## H-elimination step cyclo[CH2CH2CH2CH2CH2CH2]* → cyclo[CH2CH2CH2CH2CH2CH]* + H* on a TiN(100) slab with N/Ti termination
r2SCAN+rVV10//rev-vdW-DF2 results
remark: the same calculation in rev-vdW-DF2 missed its lab check
E_TS − E_IS, with the adsorbed reactant as initial state: 1.46 eV
transition-state energy relative to the gas-phase reactant: 0.89 eV

## the third transition state in the aqueous cleavage of the Si-Ge bond of Si(GeH3)2(OH)-GeH3 (a cluster model of SiGe) by HF2⁻, 3 further explicit waters, etchant at 1 mol/L, associative path; at this point: H transfer
B3LYP-D4/C-PCM results
Si–Ge_LG distance (LG: leaving group): 4.495 Å
magnitude of the imaginary frequency ν‡: 679 cm^-1

## TiN(111), with a full layer of NH in the places of the next N versus methylated amorphous SiO2 (a model of SiOCH), with 2.8 Si-CH3 and 1.4 OH per nm², initial uptake of bis(ethylcyclopentadienyl)ruthenium after the inhibitor (dimethylamino)trimethylsilane (100 Pa; a layer with a one-molecule gap in each cell wherever it stays, which leaves SiOCH with none), partial pressure of the precursor: 10 Pa
transition-state theory on optB88-vdW//r2SCAN+rVV10 (no better than guessing on published processes) results
remark: r2SCAN+rVV10 missed its lab check on sticking probabilities; first steps on ideal surfaces, not a film's selectivity; one patch of a glass that a learned potential made; the limits are for a further step that takes 1 s or no time; the slab may have a lower form; this approach missed its lab check on selectivity; uptake on NH-covered TiN may be too low; uptake on SiOCH may be too high
lower limit of log10 of the uptake rate on NH-covered TiN over that on SiOCH (150 °C): -11.1
upper limit of log10 of the uptake rate on NH-covered TiN over that on SiOCH (150 °C): -7.4

## isolated neutral Sc–Pd diatomic system, spin-polarized (unrestricted), lowest state found
scalar-relativistic r2SCAN results
⟨S²⟩ at 0.25 Å: 0.76
⟨S²⟩ at 0.3 Å: 0.75
⟨S²⟩ at 0.35 Å: 0.75
⟨S²⟩ at 0.4 Å: 0.75
⟨S²⟩ at 0.45 Å: 0.75
⟨S²⟩ at 0.5 Å: 3.76

## a-InGaZnO4 cooled at a rate of 3 × 10¹² K/s, 14 O atoms (those within 4 Å of the defect) at an O vacancy (charge 0; the missing O was bonded to 3 In; nearest metals In at 1.7 Å, In at 2.1 Å, In at 2.4 Å, Ga at 2.9 Å and Ga at 3.5 Å)
r²SCAN results
remark: not checked against measurements; a learned potential made the glass
mean initial-state ΔE_B(O 1s) relative to the same atoms with no defect: 0.12 eV

## amorphous Al2O3 with 7.2 OH/nm², reaction Ru(tmm)(CO)3 → Ru(tmm)(CO)2* + CO (Ru(tmm)(CO)3 = tricarbonyl(trimethylenemethane)ruthenium) at a full inhibitor layer of acetylacetone (enol) (bound by Hacac + OH* → C5H7O2* + H2O; 3.6 per nm²), 10 Pa gas pressure, 1.11 nm² cell
transition-state theory on r2SCAN+rVV10 results
remark: not checked against measurements; a higher saddle may lie on the way; a surface atom is drawn up, over an unknown barrier; an unconfirmed saddle; one patch of a glass that a learned potential made; the slab has a lower form; with estimated vibrations
log10 of the net turnover frequency in s⁻¹ at 150 °C, neglecting competing reactions: -27.3
log10 of the net turnover frequency in s⁻¹ at 250 °C, neglecting competing reactions: -22.1
log10 of the net turnover frequency in s⁻¹ at 350 °C, neglecting competing reactions: -18.6

## wurtzite AlN co-doped with Mg (8.33% of cation sites) and Ti (8.33% of cation sites), (0001) thin film under +1% biaxial strain, one quasirandom Al40Mg4Ti4N48 supercell
LDA results
remark: not checked against measurements
piezoelectrically stiffened longitudinal sound velocity along the c axis: 9.73 km s⁻¹

## Al on the Ni site at the (110) twin boundary in MnP-type NiSi, solute coverage of one atom per 0.68 nm²
GGA-PBEsol results
remark: not checked against measurements
solute segregation energy to the energetically preferred site from a substitutional site in bulk NiSi (negative if bound): -0.64 eV

## polar orthorhombic (Pca21) HfO2, clamped to the polar phase's (111) plane at 0% biaxial strain, in its own lowest orientation
r2SCAN+rVV10 results
crystal volume per cation-sublattice site: 33.10 Å3
mean in-plane stress (tensile positive): 0.0 GPa

## NH2/NH3-terminated AlN(0001) (3:1, one adsorbate on each top Al atom), Si atom (in Cl3Si; bonded to 3 Cl, and to N of the surface) of reacted SiCl4 (split into Cl3H2NSi (with NH2 from the slab, with no bond to the surface) and Cl (on Al)), surface coverage 1.00 nm⁻²
r2SCAN+rVV10 results
remark: the slab has an unscreened polarization field; other products may be lower
min. Si-Cl bond distance: 2.03 Å
d_max(Si–Cl): 2.06 Å
Si(adsorbate)-N(surface) bond distance: 1.67 Å
height z (z = 0 at the top heavy atom of the adsorbate-free surface): 3.8 Å

## surface reaction CH3CHCHCH* → CH3CCHCH* + H* on the Si-terminated PtSi(011) surface (axes b < a < c)
harmonic transition-state theory on rev-vdW-DF2 results
remark: this method missed its lab check on barriers; the barrier may be too low, as DFT didn't follow the whole path
log10 k_fwd (s⁻¹) at 200 °C: 0.1
log10 k_fwd (s⁻¹) at 300 °C: 2.3
log10 k_fwd (s⁻¹) at 400 °C: 3.9
log10 of the reverse rate coefficient in s⁻¹ per surface site at 300 °C, for unit coverages of the reacting species: 2.6

## amorphous Ga-Zn-O with Ga:Zn = 5:1, Ga atom (neighbours O at 1.83, 1.85 and 1.95 Å; nearest metal Ga at 3.02 Å; 1.55 Å from the defect) with the most spin in its sphere at an O vacancy (charge +1; the missing O was bonded to 3 Ga and 1 Zn; nearest metals Ga at 1.6 Å, Zn at 2.2 Å, Ga at 2.5 Å, Ga at 2.5 Å and Ga at 3.2 Å)
r²SCAN results
remark: not checked against measurements; a learned potential made the glass; this method's Ga and In couplings were 30 to 70% too small in two measured radicals; the isotropic part lacks core polarization; this form is never the stable one in HSE06
isotropic component of the ⁶⁹Ga hyperfine coupling tensor: 3383 MHz
⁶⁹Ga principal HFCC (smallest in magnitude): 3305 MHz
intermediate-magnitude principal value of the ⁶⁹Ga hyperfine tensor: 3306 MHz
largest-magnitude ⁶⁹Ga A-tensor principal component: 3538 MHz

## freestanding (100)-oriented nonpolar Pbcn ZrO2 thin film with a thickness of 6 cation layers, 1 adsorbed H2O per face per 29 Å² surface unit cell, indices based on a 5.0 × 5.6 × 5.2 Å unit cell
HSE06 on r2SCAN+rVV10 geometries results
remark: the same calculation in r2SCAN+rVV10 missed its lab check; the Pbcn crystal isn't quite a minimum
surface energy σ (mean of both faces, relative to the crystal and free H2O at 0 K): 0.89 J/m^2
E_ads per H2O on the clean slab (negative if exothermic): -2.116 eV

## amorphous Ta2O5 with 4.7 OH/nm², MoO2Cl2 adsorbed on a full inhibitor layer of trimethoxy(propyl)silane (bound by Si(nPr)(OMe)3 + H* → SiC5H13O2* + CH4O; 1.6 per nm²), less one molecule per cell,, 1.27 nm² periodic slab model
optB88-vdW//r2SCAN+rVV10 results
remark: not checked against measurements; one patch of a glass that a learned potential made; the slab has a lower form
non-dissociative adsorption energy (negative if bound): -1.18 eV

## electron-impact dissociative attachment of BHI gas forming BH and I⁻
r2SCAN-D4//ωB97X-D3(BJ) results
remark: not checked against measurements
thermochemical threshold E_th(0 K): 0.37 eV

## gas-phase dissociative electron attachment e⁻ + Si(nPr)Cl2 → Si(nPr)Cl + Cl⁻
r2SCAN-D4//ωB97X-D3(BJ) results
remark: not checked against measurements
thermochemical threshold E_th(0 K): 0.15 eV

## coincidence interface of Cu(111) with bcc Ta(110), commensurate 14:10 supercell, rotated 10.2°, with Ta strained 3.1%/-2.7%
r2SCAN+rVV10 results
remark: the same calculation in r2SCAN missed its lab check; an idealized interface
interfacial work of adhesion: 4.08 J/m^2

## Al-terminated CsCl-type IrAl(100) with a flat, clean surface, primitive surface cell
r²SCAN results
Δd_12: -1.2 %

## orthorhombic Hf0.5Zr0.5O2 capacitor with W(001) electrodes and 6.0 excess oxygen atoms per nm², O atom (bonded to 2 Hf at 2.13 to 2.18 Å and 2 Zr at 2.25 to 2.30 Å; 4.1 Å into the orthorhombic Hf0.5Zr0.5O2 from the electrode's outer plane that the polarization points towards) in a stack
LAK ΔSCF on r2SCAN geometries results
remark: atoms' shifts narrowly missed their lab check; one small model of the interface; the stack has a lower, rebuilt form; the shift's zero is unsure by a few tenths of an eV
O 1s core-level shift relative to the mean binding energy in orthorhombic Hf0.5Zr0.5O2 3 to 5.5 Å from the metal: -0.03 eV

## aqueous cleavage of the Si-N bond of SiF3-NHSiH3 (a cluster model of silicon nitride) by water (helped by acetic acid), associative attack at 1 molar etchant, with 3 more water molecules included explicitly
ωB97M-V/SMD//B3LYP-D4 results
remark: this method missed its lab check; no saddle was found, so a constrained structure stands in for it
ΔE_elec of TS1 (Si-O formation) vs. separated reactants: -29.2 kJ/mol
E_elec rel. to isolated reactants (TS4, Si-N breaking): -48.9 kJ/mol

## the reaction MoI4* + SiH3* → MoI3* + SiH3I* on Si-terminated hexagonal MoSi2(10-11)
optB88-vdW//rev-vdW-DF2 results
remark: the same calculation in rev-vdW-DF2 missed its lab check; the surface itself rearranges; close to its periodic image, so may depend on the cell's size; only an estimate, as no saddle converged; further bonds break past the saddle
activation energy relative to the separately adsorbed reactants: 1.34 eV

## MoN (space group Pnma, #62), Ni diffusing interstitially, setting with b shortest and a longest
optB86b-vdW on r2SCAN geometries results
remark: not checked against measurements; the perfect host can distort, which makes this less sure
migration barrier E_m (∥ [010]): 2.45 eV
migration energy for three-dimensional diffusion: 2.78 eV
transition-state solution energy of Ni, highest saddle, vs. elemental bulk Ni: 6.89 eV

## the reaction CH3C(CH2)N* + O* → CH3C(CH)N* + OH* on Mo(110)
harmonic transition-state theory on rev-vdW-DF2 results
remark: this method missed its lab check on barriers
log10 of the forward rate coefficient in s⁻¹ per surface site at 200 °C, for unit coverages of the reactants: 0.6
log10 of the forward rate coefficient in s⁻¹ per surface site at 300 °C, for unit coverages of the reactants: 2.8
log10 of the forward rate coefficient in s⁻¹ per surface site at 400 °C, for unit coverages of the reactants: 4.3
log10 of the reverse rate coefficient in s⁻¹ per surface site at 300 °C, for unit coverages of the reacting species: 8.7

## monoclinic (P21/c) Hf0.5Zr0.5O2 with Mg on 3.12% of the cation sites and compensating vacancies on 1.56% of the O sites, clamped to the polar phase's (111) plane at -2% biaxial strain, in its own lowest orientation, one quasi-random Zr16Hf15MgO63 cell
r2SCAN+rVV10 results
remark: not checked against measurements; the monoclinic phase is strongly distorted
average clamped static dielectric constant: 22.5
strain-clamped static permittivity along the film normal, long axis at ~55° and twofold axis at ~55° to the normal, normal within its acute angle: 21.3
ε_∞ (mean): 4.67
smallest principal static relative permittivity, strain-clamped: 16.4
second-largest principal static permittivity at constant strain: 21.2
highest principal static k value at fixed strain: 29.8

## second transition structure along the aqueous pathway for H3O⁺-assisted Ge–O scission by HF in GeO2 modeled as a Ge(OH)3-OGeH3 cluster, 3 further explicit waters, etchant at 1 mol/L, its parts already together, associative path; at this point: 2 H transfers
B3LYP-D4/C-PCM results
Ge–O_LG distance (LG: leaving group): 1.845 Å
magnitude of the imaginary frequency ν‡: 480 cm^-1

## elementary step AlCl2I* + * → AlCl2* + I* on Al3Ti(110) with Al termination
harmonic transition-state theory on optB88-vdW//rev-vdW-DF2 results
remark: the same calculation in rev-vdW-DF2 missed its lab check on barriers
log10 k_fwd (s⁻¹) at 200 °C: 11.6
log10 k_fwd (s⁻¹) at 300 °C: 11.8
log10 k_fwd (s⁻¹) at 400 °C: 11.9
log10 of the reverse rate coefficient in s⁻¹ per surface site at 300 °C, for unit coverages of the reacting species: 11.8
log10 of the probability of reaction per surface impingement from the gas at 300 °C: 0.0

## electron-impact dissociative attachment of SF3Br gas forming SF3 and Br⁻
B2GP-PLYP-D3(BJ)//ωB97X-D3(BJ) results
remark: not checked against measurements
thermochemical threshold E_th(0 K): -1.54 eV

## amorphous HfAl2O5, reaction Hf-O + H2O → Hf-OH + H-O of one molecule with one Hf-O bond, at one 2.08 Å bond picked as typical, with the attacked Hf bonded to 7 O, and the leaving O to 1 Al and 3 Hf at angles of 100°, 100° and 115° to the bond
r2SCAN on r2SCAN+rVV10 geometries results
remark: the same calculation in r2SCAN+rVV10 missed its lab check on reaction energies; a learned potential made the glass; other bonds change too; the search is unsure in glasses with a metal; the molecule falls apart with no barrier; the attacked bond doesn't fully break
energy of reaction from the separated gas molecule and glass, negative when energetically favored: 0.15 eV

## yttrium aluminum garnet (Y3Al5O12), Mg_Y defect
DD-RSH-CAM results
remark: this method missed its lab check on levels
luminescence band width at 300 K for capture of an electron by the defect with charge 0: 0.82 eV

## non-crystalline In–Ga–Zn oxide with [In]:[Ga]:[Zn] = 5:1:6, Zn atom (bonded to 5 O; 3.93 Å from the defect) at interstitial H (charge -1; as a hydroxyl; nearest metals Zn at 2.4 Å, Ga at 2.5 Å, Zn at 2.6 Å, In at 2.8 Å and In at 3.0 Å)
r²SCAN results
remark: not checked against measurements; a learned potential made the glass; it may ionize in a larger cell; metals trap two of the electrons, and in HSE06 such forms are almost never as stable as charge +1; without the cell's charged background, about 0.2 eV higher per unit of positive charge; with the core hole its sign may differ
initial-state Zn 1s binding energy relative to the average for zinc in the defect-free film: 0.07 eV
initial-state ΔBE(Zn 1s) vs. the same atom without the defect: 0.06 eV

## wurtzite AlN with Ca on 4.17% of the cation sites and Ta on 2.08% of the cation sites, stress-free, one quasi-random Al45Ca2TaN48 cell, uniform polarization reversal through the layered hexagonal structure
LDA results
remark: not checked against measurements
ΔE_sw (switching barrier): 168.5 meV per formula unit
reaction energy of polarization switching, E_final − E_initial, without dopant rearrangement: 1.9 meV per formula unit
switched charge density along c divided by two (P_s): 131.8 μC/cm2

## W (space group Im-3m, #229), Ni on W's site at the 1/2⟨111⟩ 71° mixed dislocation, b = 1/2⟨111⟩, ξ ∥ ⟨111⟩, (110) glide plane, defect repeated periodically every 8.2 Å along the line
GGA-PBEsol results
remark: the same calculation in r2SCAN missed its lab check
E_b to the dislocation, positive if attractive: 1.65 eV